Compound; System; Theory; Remark; Surface excess stress parallel to the cell edge of length 5.09 Å (positive values indicate tension) [N/m]; Surface stress component perpendicular to the 5.09 Å axis (positive in tension) [N/m]; Magnitude of the surface stress fxy (x along the 5.09 Å cell edge) [N/m]
a free-standing (010) film of 6 cation layers cut from monoclinic (P21/c) HfO2; with 2 × (O replaced by NH) on each face per 26 Å² cell; r²SCAN+rVV10; not checked against measurements; -1.82; 2.22; 0.75